Crystal  Space group  Method  Result  measured
orthorhombic BaGe2  -  DD-RSH-CAM with spin-orbit coupling  computed energy band gap 0.97 eV  band gap 1.0 eV (orthorhombic)
Al5As3Se3  Pmm2  HSE06 hybrid DFT  computed smallest valence-to-conduction band separation at the same k-point 2.08 eV; computed electronic band gap E_g with SOC included 2.07 eV; mass per unit volume 3.72 g/cm3; E_hull (compound itself excluded from the hull) 14 meV per atom  -